Simulation summary

- ZrSiC2 (P3m1), point defect V_Zr^{0} (site 1 of 4), 48-atom host supercell, chemical potentials taken from the elemental phases: DFT (PBEsol) formation energy 7.55 eV
- AlGa6P4As3 (Imm2), point defect V_Ga^{0} (site 5 of 6), 28-atom host supercell, chemical potentials taken from the elemental phases: DFT (PBEsol) formation energy 3.80 eV
- Al4GaSb5 (I-4), point defect V_Sb^{0} (next to 3 Al and 1 Ga), 30-atom host supercell, chemical potentials taken from the elemental phases: r2SCAN meta-GGA (remark: doubtful: it includes the strain energy of another functional's geometry) formation energy 3.86 eV
- BiInCa2N (P4/mmm), point defect Ca_In^{0}, 30-atom host supercell, chemical potentials taken from the elemental phases: r2SCAN meta-GGA formation energy -2.22 eV
- Ga2In2Ca (I4/mmm), point defect In_Ga^{0}, 25-atom host supercell, chemical potentials taken from the elemental phases: PET-MAD-S 1.6 (machine-learned potential) formation energy 0.25 eV
- Hf3Al2Sr3O12 (R3), point defect V_O^{0} (site 3 of 4), 40-atom host supercell, chemical potentials taken from the elemental phases: MS-PBEl (remark: doubtful: it includes the strain energy of another functional's geometry) formation energy 6.28 eV
- BiSc4Te2Se (P2/m), point defect V_Te^{0} (site 1 of 2), 32-atom host supercell, chemical potentials taken from the elemental phases: r²SCAN+SOC (remark: doubtful: it includes the strain energy of another functional's geometry) formation energy 3.72 eV
- MoTi4Zr2N7 (P-1), point defect V_Ti^{0} (site 2 of 2), 42-atom host supercell, chemical potentials taken from the elemental phases: r2SCAN meta-GGA formation energy 2.53 eV
- W7Ti (Im-3m), point defect V_W^{0} (next to 8 W), 32-atom simulation cell, W-rich chemical potentials: optB88-vdW (remark: doubtful: it includes the strain energy of another functional's geometry) formation energy 4.16 eV
- CuPt4Ca2Si3 (P-4m2), point defect Cu_Si^{0} (4-fold site), 30-atom host supercell, chemical potentials taken from the elemental phases: PET-OMat-S (machine-learned potential) formation energy 0.91 eV
- PdN2O6, point defect V_O^{0} (site 1 of 3) in a sheet, 36-atom host supercell, chemical potentials taken from the elemental phases: SevenNet-l3i5 (machine-learned potential) formation energy 0.68 eV
- Ga2BAs3 (I-4m2), point defect V_Ga^{0}, 54-atom host supercell, chemical potentials taken from the elemental phases: DFT (PBEsol) (remark: doubtful) formation energy 1.77 eV
- CuPt5Mg4 (P4/mmm), point defect B_i^{0}, 40-atom host supercell, chemical potentials taken from the elemental phases: DFT (PBEsol) formation energy 0.96 eV
- Au3SrGe (C2/m), point defect V_Ge^{0}, 30-atom host supercell, chemical potentials taken from the elemental phases: r2SCAN meta-GGA formation energy 1.35 eV
- Ni8YLa3 (Cm), point defect V_Ni^{0} (site 1 of 4), 36-atom host supercell, chemical potentials taken from the elemental phases: r2SCAN meta-GGA formation energy 1.66 eV
- Sr3BaS4 (Cmmm), point defect Ba_Sr^{0} (site 2 of 2), 48-atom host supercell, chemical potentials taken from the elemental phases: r2SCAN meta-GGA formation energy 0.10 eV
- PtIrZr4 (P4/mcc), point defect Pt_i^{0}, 24-atom host supercell, chemical potentials taken from the elemental phases: vdW-DF-C09 (remark: doubtful: it includes the strain energy of another functional's geometry) formation energy 0.23 eV
- Pd3Ti5 (P4/mmm), point defect Pd_Ti^{0} (site 3 of 3), 32-atom simulation cell, Ti-rich chemical potentials: HSE06 hybrid DFT (remark: doubtful: it includes the strain energy of another functional's geometry) formation energy 1.78 eV
- AlGa4AsSb4 (Imm2), point defect V_Ga^{0} (site 1 of 4), 30-atom host supercell, chemical potentials taken from the elemental phases: r²SCAN+rVV10 (remark: doubtful: it includes the strain energy of another functional's geometry) formation energy 2.98 eV
- Al3Pu (Pm-3m), point defect Al_i^{0}, 32-atom simulation cell, Pu-rich chemical potentials: r2SCAN meta-GGA (remark: doubtful: it includes the strain energy of another functional's geometry) formation energy 0.31 eV
- ZrHf3S4Se4 (P2/m), point defect Zr_i^{0}, 24-atom host supercell, chemical potentials taken from the elemental phases: HSE06+D3(BJ) (remark: doubtful: it includes the strain energy of another functional's geometry) formation energy -1.62 eV
- MgV2O6 (C2/m), neutral Ne interstitial, 54-atom cell, from the pure elements: HSE06 hybrid DFT (remark: doubtful: it includes the strain energy of another functional's geometry) formation energy 0.34 eV
- La7Ir3 (P63mc), neutral La vacancy (site 1 of 3), 40-atom cell, Ir-rich: DFT (PBEsol) formation energy 1.97 eV
- Co2Rh (Fd-3m), point defect Rh_Co^{0}, 24-atom simulation cell, Co-rich chemical potentials: DFT (PBEsol) formation energy 0.60 eV